Within r²SCAN ΔSCF on HSE06 geometries, an O atom (bonded to 1 Si at 1.61 Å and 1 Hf at 1.99 Å with an angle of 133°; 3.3 Å from the defect's centre; 0.7 Å into the amorphous SiO2 from the interface) at interstitial H (charge -1; 2.3 Å into the amorphous SiO2 from the interface) in a stack of amorphous HfO2 on an amorphous SiO2 substrate (remark: atoms' shifts narrowly missed their lab check; one small model of the interface) is found to have an O 1s chemical shift relative to the same atom in the absence of the defect of -0.48 eV.

Within HSE06 hybrid DFT, the Al-N pair (Al_In–N_O) in cubic indium oxide (charge +2, spin 1/2, on the In site with 6 O at a mean 2.19 Å, about C1 symmetry, nucleus: O with 1 N at 1.37 Å and 2 In at 2.28 to 2.36 Å, 1.37 Å from the atom with the most spin) is found to have an isotropic hyperfine parameter a for ¹⁷O of -21.4 MHz, an anisotropic part b of the ¹⁷O hyperfine interaction (A∥ = a_iso + 2b) of -36.9 MHz, a ¹⁷O quadrupolar coupling constant CQ of -11.3 MHz, a quadrupole asymmetry parameter of 0.84, a net spin within the atom's Voronoi cell of 0.205 electrons and a s contribution to the site's PAW-sphere spin magnetisation of 0.004 electrons.